Simulation summary

Task: estimate the r2SCAN meta-GGA result for a Ga atom (bonded to 4 O; 3.69 Å from the defect) at interstitial H (charge -1; as H on metal; nearest metals Zn at 1.7 Å, Zn at 1.7 Å, Zn at 2.6 Å, Zn at 2.8 Å and Zn at 3.3 Å) in amorphous form of InGaZnO4 (remark: such values missed their lab check; a learned potential made the glass; usually not the lowest form at this charge; includes a lasting rearrangement of the glass).
Answer: C_Q (e²qQ/h) of ⁷¹Ga -18.4 MHz and η (EFG) 0.66

Task: estimate the LAK on r2SCAN geometries result for a Ga atom (bonded to 4 O at 1.82 to 1.94 Å) in amorphous form of Ga2O3 (no defects, quench #1) (remark: such values missed their lab check; a learned potential made the glass).
Answer: C_Q (e²qQ/h) of ⁷¹Ga 16.3 MHz

Q: What does HSE06 on r2SCAN geometries give for a Ga atom (bonded to 4 O; 3.37 Å from the defect) at an O vacancy holding one H (charge -1; as H on metal; the missing O was bonded to 1 Ga and 3 Zn; nearest metals Ga at 1.6 Å, Zn at 1.6 Å, Ga at 2.0 Å, Ga at 3.2 Å and Ga at 3.3 Å) in amorphous In-Ga-Zn oxide (In:Ga:Zn = 1:3:2) (remark: such values missed their lab check; a learned potential made the glass; it may ionize in a larger cell; metals trap two of the electrons, and in HSE06 such forms are almost never as stable as charge +1)?
A: The C_Q (e²qQ/h) of ⁷¹Ga is -12.2 MHz.